{"compound": "Ca2GdTaO6", "space_group": "Pc, no. 7", "method": "r2SCAN", "formation energy [eV/atom]": -3.4}
{"compound": "SrIr2Sn2", "space_group": "P4/nmm, no. 129", "method": "r2SCAN", "formation energy [eV/atom]": -0.5}
{"compound": "Li4MnCr3(PO4)4", "space_group": "Pm, no. 6", "method": "r2SCAN+U", "formation energy [eV/atom]": -2.4}
{"compound": "Cs2SnTeS2", "space_group": "C2/m, no. 12", "method": "r2SCAN+rVV10", "formation energy [eV/atom]": -1.1}
{"compound": "AgRu3O12", "space_group": "R3c, no. 161", "method": "r2SCAN", "formation energy [eV/atom]": -0.6}
{"compound": "LiAlP4O12", "space_group": "Pbcn, no. 60", "method": "r2SCAN", "formation energy [eV/atom]": -2.5}
{"compound": "SrRhBN", "space_group": "P4/nmm, no. 129", "method": "r2SCAN", "formation energy [eV/atom]": -0.9}
{"compound": "Ni2FeSe4", "space_group": "C2/m, no. 12", "method": "r2SCAN", "formation energy [eV/atom]": -0.3}
{"compound": "Na4CoPd3O8", "space_group": "C2/m, no. 12", "method": "r2SCAN+U", "formation energy [eV/atom]": -1.2}
{"compound": "CaPd9Sn2", "space_group": "P4/mmm, no. 123", "method": "r2SCAN", "formation energy [eV/atom]": -0.5}
{"compound": "SrNiN", "space_group": "Pnma", "method": "r2SCAN", "formation energy [eV/atom]": -0.7}
{"compound": "Y8CSe3S3", "space_group": "R-3m, no. 166", "method": "r2SCAN", "formation energy [eV/atom]": -1.8}
{"compound": "CrHBr4", "space_group": "C2/c, no. 15", "method": "r2SCAN+U+rVV10", "formation energy [eV/atom]": -0.7}
{"compound": "Na2ScPuTe4", "space_group": "P2/m, no. 10", "method": "r2SCAN+rVV10", "formation energy [eV/atom]": -1.4}
{"compound": "MgNiGa6", "space_group": "R-3m, no. 166", "method": "r2SCAN", "formation energy [eV/atom]": -0.1}
{"compound": "K3NaCr2Br9", "space_group": "P-3m1, no. 164", "method": "r2SCAN+U+rVV10", "formation energy [eV/atom]": -1.4}
{"compound": "Mg3Pd7P2", "space_group": "Cmmm, no. 65", "method": "r2SCAN", "formation energy [eV/atom]": -0.6}
{"compound": "Co5Ga4Ge", "space_group": "P4/mmm, no. 123", "method": "r2SCAN", "formation energy [eV/atom]": -0.1}
{"compound": "MgHfZr6", "space_group": "P4/mmm, no. 123", "method": "r2SCAN", "formation energy [eV/atom]": 0.1}
{"compound": "MnPaSeS2", "space_group": "P21/m, no. 11", "method": "r2SCAN", "formation energy [eV/atom]": -1.5}
{"compound": "Mg2Cu7Al12", "space_group": "P-6, no. 174", "method": "r2SCAN", "formation energy [eV/atom]": -0.1}
{"compound": "La2Ni15In2", "space_group": "R-3m, no. 166", "method": "r2SCAN", "formation energy [eV/atom]": -0.1}
{"compound": "ScNb6Sn5", "space_group": "R-3m, no. 166", "method": "r2SCAN", "formation energy [eV/atom]": -0.3}
{"compound": "Hf6CoSb2", "space_group": "P-62m, no. 189", "method": "r2SCAN", "formation energy [eV/atom]": -0.5}
{"compound": "CaTaWO6", "space_group": "P42nm, no. 102", "method": "r2SCAN+U", "formation energy [eV/atom]": -2.9}
{"compound": "RbCuInBr6", "space_group": "P1, no. 1", "method": "r2SCAN+U+rVV10", "formation energy [eV/atom]": -1.0}
{"compound": "MnFe3", "space_group": "P-6m2, no. 187", "method": "r2SCAN", "formation energy [eV/atom]": 0.2}
{"compound": "CsKIrF6", "space_group": "P312", "method": "r2SCAN", "formation energy [eV/atom]": -2.4}
{"compound": "Y4Rh4Ge3", "space_group": "C2/c", "method": "r2SCAN", "formation energy [eV/atom]": -1.0}
{"compound": "CrBrCl2", "space_group": "C2/m, no. 12", "method": "r2SCAN+U+rVV10", "formation energy [eV/atom]": -1.3}
{"compound": "Ca3S2Cl2", "space_group": "C2/m, no. 12", "method": "r2SCAN+rVV10", "formation energy [eV/atom]": -2.6}
{"compound": "Sr2MgIn3Ga4", "space_group": "P-4m2, no. 115", "method": "r2SCAN", "formation energy [eV/atom]": -0.4}